Computed values

Conduction electrons in Ag<sub>2</sub>SnTeS<sub>2</sub> [Cmc2<sub>1</sub>] was studied in HSE06 + spin-orbit coupling, where its peak relaxation-time-normalized power factor at 300 K equals 1.4 ×10¹⁰ W/(m K² s), its peak relaxation-time-normalized power factor at 600 K equals 4.0 ×10¹⁰ W/(m K² s) and its peak relaxation-time-normalized power factor at 900 K equals 9.0 ×10¹⁰ W/(m K² s).

Electrons in Ta2Mo2O11 [R-3m] was studied in r²SCAN + spin-orbit coupling, where its peak relaxation-time-normalized power factor at 300 K equals 3.9 ×10¹⁰ W/(m K² s), its peak relaxation-time-normalized power factor at 600 K equals 12 ×10¹⁰ W/(m K² s) and its peak relaxation-time-normalized power factor at 900 K equals 23 ×10¹⁰ W/(m K² s).

Within HSE06 + spin-orbit coupling, p-type conduction in Li<sub>2</sub>Sr<sub>6</sub>Cr<sub>2</sub>ON<sub>8</sub> [P-1] is found to have a peak relaxation-time-normalized power factor at 300 K of 14 ×10¹⁰ W/(m K² s), a peak relaxation-time-normalized power factor at 600 K of 19 ×10¹⁰ W/(m K² s) and a peak relaxation-time-normalized power factor at 900 K of 22 ×10¹⁰ W/(m K² s).

Within r²SCAN + spin-orbit coupling, conduction electrons in Ag<sub>2</sub>AlBO<sub>4</sub> [I-4] is found to have a peak relaxation-time-normalized power factor at 300 K of 2.6 ×10¹⁰ W/(m K² s), a peak relaxation-time-normalized power factor at 600 K of 7.3 ×10¹⁰ W/(m K² s) and a peak relaxation-time-normalized power factor at 900 K of 13 ×10¹⁰ W/(m K² s).

Conduction electrons in Ti<sub>3</sub>O<sub>3</sub>N<sub>2</sub> [Cmcm] was studied in r²SCAN + spin-orbit coupling, where its peak relaxation-time-normalized power factor at 300 K equals 11 ×10¹⁰ W/(m K² s), its peak relaxation-time-normalized power factor at 600 K equals 28 ×10¹⁰ W/(m K² s) and its peak relaxation-time-normalized power factor at 900 K equals 41 ×10¹⁰ W/(m K² s).

Electrons in wurtzite MgTe [P63mc] was studied in r²SCAN + spin-orbit coupling, where its highest power factor normalised by the relaxation time at 300 K with a Seebeck coefficient of magnitude no less than 100 microvolts per K equals 1.8 ×10¹⁰ W/(m K² s) and its highest power factor normalised by the relaxation time at 600 K with a Seebeck coefficient of magnitude no less than 100 microvolts per K equals 68 ×10¹⁰ W/(m K² s).

Conduction electrons in Ba<sub>3</sub>B<sub>6</sub>O<sub>11</sub>F<sub>2</sub> [P2<sub>1</sub>] was studied in r²SCAN + spin-orbit coupling, where its peak relaxation-time-normalized power factor at 300 K equals 3.2 ×10¹⁰ W/(m K² s), its peak relaxation-time-normalized power factor at 600 K equals 7.5 ×10¹⁰ W/(m K² s) and its peak relaxation-time-normalized power factor at 900 K equals 11 ×10¹⁰ W/(m K² s).

Electron carriers in BBr2KO3Zn2 [R32] was studied in HSE06 + spin-orbit coupling, where its peak relaxation-time-normalized power factor at 300 K equals 2.7 ×10¹⁰ W/(m K² s), its peak relaxation-time-normalized power factor at 600 K equals 7.6 ×10¹⁰ W/(m K² s) and its peak relaxation-time-normalized power factor at 900 K equals 14 ×10¹⁰ W/(m K² s).

Within r²SCAN + spin-orbit coupling, p-type conduction in ScIn(BO<sub>3</sub>)<sub>2</sub> [R-3] is found to have a peak relaxation-time-normalized power factor at 300 K of 21 ×10¹⁰ W/(m K² s), a peak relaxation-time-normalized power factor at 600 K of 45 ×10¹⁰ W/(m K² s) and a peak relaxation-time-normalized power factor at 900 K of 57 ×10¹⁰ W/(m K² s).

Within HSE06 + spin-orbit coupling, conduction electrons in black phosphorus [Cmce] is found to have a highest power factor normalised by the relaxation time at 300 K with a Seebeck coefficient of magnitude no less than 100 microvolts per K of 6.7 ×10¹⁰ W/(m K² s) and a highest power factor normalised by the relaxation time at 600 K with a Seebeck coefficient of magnitude no less than 100 microvolts per K of 37 ×10¹⁰ W/(m K² s).

P-type conduction in MgTa<sub>2</sub>S<sub>4</sub> [Imm2] was studied in r²SCAN + spin-orbit coupling (remark: The undoped crystal's own electrons and holes change the coefficient by 10 μV/K or more up to 10¹⁸ per cm³ at 300 K, up to 10¹⁹ at 600 K and up to 10²⁰ at 900 K, and the second set's often at heavier doping and lower temperature too. Those values, of which some even have their sign reversed, hang on the gap, and on giving electrons and holes the same relaxation time. r2SCAN usually makes a gap too narrow. HSE06 gives these bands a gap of 0.48 eV), where its highest power factor normalised by the relaxation time at 300 K with a Seebeck coefficient of magnitude no less than 100 microvolts per K equals 3.5 ×10¹⁰ W/(m K² s), its highest power factor normalised by the relaxation time at 600 K with a Seebeck coefficient of magnitude no less than 100 microvolts per K equals 14 ×10¹⁰ W/(m K² s) and its highest power factor normalised by the relaxation time at 900 K with a Seebeck coefficient of magnitude no less than 100 microvolts per K equals 32 ×10¹⁰ W/(m K² s).

Holes in FeSi [Pm-3m] was studied in r²SCAN + spin-orbit coupling (remark: The undoped crystal's own electrons and holes change the coefficient by 10 μV/K or more up to 10²¹ per cm³ at 300 K, up to 10²¹ at 600 K and up to 10²¹ at 900 K, and the second set's often at heavier doping and lower temperature too. Those values hang on the overlap, and on giving electrons and holes the same relaxation time), where its peak relaxation-time-normalized power factor at 300 K equals 8.1 ×10¹⁰ W/(m K² s), its peak relaxation-time-normalized power factor at 600 K equals 18 ×10¹⁰ W/(m K² s) and its peak relaxation-time-normalized power factor at 900 K equals 21 ×10¹⁰ W/(m K² s).